Computed values

Ag$_4$Cu (P4/nmm, tetragonal), (110) slab, film thickness 8.1 Å
functional: DFT-r2SCAN
remark: doubtful
density of states within about 0.2 eV of the Fermi level: 0.229 states/eV per atom

PdAgS$_4$ (P2/c, monoclinic), (010) slab, film thickness 7.7 Å
functional: HISS
density of states within about 0.2 eV of the Fermi level: 0.411 states/eV per atom

IrRh2In3, (010) film, about 13 Å thick ({110} on the underlying cubic axes)
functional: SG4
density of states within about 0.2 eV of the Fermi level: 0.533 states/eV per atom

WCr5 (C2/m), (110) surface, 11.0 Å film
functional: vdW-DF-cx
density of states within about 0.2 eV of the Fermi level: 1.020 states/eV per atom

CrP (I4$_1$md, tetragonal)
functional: DFT (LDA)
density of states within about 0.2 eV of the Fermi level: 0.970 states/eV per atom
mean Fermi velocity: 2.279 10⁵ m/s

Mg$_5$AgIn$_4$ (P4/mmm, tetragonal), (110) slab, film thickness 4.6 Å
functional: HSEsol
density of states within about 0.2 eV of the Fermi level: 0.302 states/eV per atom

NbMoS$_4$ (Pmmn, orthorhombic), sheet, N = 2 layers
functional: DFT (LDA)
density of states within about 0.2 eV of the Fermi level: 0.509 states/eV per atom

SrMgZnGa2 (I-4m2), (100) surface, 6.5 Å film
functional: DFT-PBEsol
density of states within about 0.2 eV of the Fermi level: 0.640 states/eV per atom

MgLa$_2$Y (C2/m, monoclinic), (100) slab, film thickness 7.8 Å
functional: HISS
density of states within about 0.2 eV of the Fermi level: 1.123 states/eV per atom

Heusler DyPd2In
functional: DFT-r2SCAN
density of states within about 0.2 eV of the Fermi level: 2.199 states/eV per atom
mean Fermi velocity: 1.819 10⁵ m/s
spin polarisation near the Fermi level: -77.98 %
largest spin moment on one atom: 4.733 μB

Hf$_2$TaNbGe$_2$ (Immm, orthorhombic), (100) slab, film thickness 7.6 Å
functional: DFT-HSE06
density of states within about 0.2 eV of the Fermi level: 0.812 states/eV per atom

Hf$_2$CN (I4$_1$/amd, tetragonal), (001) slab, film thickness 9.1 Å
functional: DFT-r2SCAN
density of states within about 0.2 eV of the Fermi level: 0.153 states/eV per atom

In$_2$Sn$_5$ (Immm, orthorhombic), (100) slab, film thickness 5.0 Å
functional: DFT-PBEsol
remark: doubtful
density of states within about 0.2 eV of the Fermi level: 0.642 states/eV per atom

MnFe3Co2 (Cmmm), (100) surface, 7.9 Å film
functional: vdW-DF-cx
density of states within about 0.2 eV of the Fermi level: 1.051 states/eV per atom
spin polarisation near the Fermi level: -22.97 %
largest spin moment on one atom: 3.473 μB

MgHfAs$_2$ (R-3m, rhombohedral)
functional: rev-vdW-DF2
density of states within about 0.2 eV of the Fermi level: 0.193 states/eV per atom
mean Fermi velocity: 6.079 10⁵ m/s

HfZrMo (I4mm, tetragonal), (100) slab, film thickness 8.4 Å
functional: DFT-r2SCAN
density of states within about 0.2 eV of the Fermi level: 1.231 states/eV per atom

Ti$_2$Ni$_3$Si$_4$ (Cmce, orthorhombic), (110) slab, film thickness 7.0 Å
functional: DFT-PBEsol
density of states within about 0.2 eV of the Fermi level: 0.547 states/eV per atom

CoNi$_2$Zn (R-3m, rhombohedral), (10-10) slab, film thickness 3.6 Å
functional: DFT-HSE06
density of states within about 0.2 eV of the Fermi level: 0.326 states/eV per atom
spin polarisation near the Fermi level: -9.32 %
largest spin moment on one atom: 2.257 μB

Y$_2$NiZn (Fm-3m, cubic), (110) slab, film thickness 4.8 Å
functional: DFT-HSE06
density of states within about 0.2 eV of the Fermi level: 0.684 states/eV per atom

V2PtSi2 (P4/mbm)
functional: DFT-HSE06
density of states within about 0.2 eV of the Fermi level: 0.549 states/eV per atom

IrCo$_4$Pt (P-3m1, trigonal), (10-10) slab, film thickness 11.3 Å
functional: DFT-r2SCAN
density of states within about 0.2 eV of the Fermi level: 0.885 states/eV per atom
spin polarisation near the Fermi level: -54.66 %
largest spin moment on one atom: 2.187 μB

Ba$_2$PtSi (Amm2, orthorhombic)
functional: SG4
density of states within about 0.2 eV of the Fermi level: 0.560 states/eV per atom

Ba$_2$VS$_4$ (I4/mmm, tetragonal), (001) slab, film thickness 15.6 Å
functional: DFT-r2SCAN
density of states within about 0.2 eV of the Fermi level: 0.411 states/eV per atom
spin polarisation near the Fermi level: 93.75 %
largest spin moment on one atom: 1.093 μB

V2WMo2 (R-3m)
functional: DFT-PBEsol
density of states within about 0.2 eV of the Fermi level: 0.579 states/eV per atom
shear modulus (Hill average): 98.20 GPa
Young's modulus (Hill average): 261.2 GPa
elastic constant C11: 380.8 GPa
elastic constant C12: 181.7 GPa
elastic constant C13: 206.3 GPa